YbHfWO6 in P4mm; DFT (PBEsol); cell parameter a: 3.865 Å; lattice constant c: 8.027 Å; crystallographic density D_x: 8.742 g/cm^3
HfNb2Mo3N6 in P3m1, +3% uniaxial strain along [1-100]; r2SCAN meta-GGA; mean transverse normal strain: -0.776 %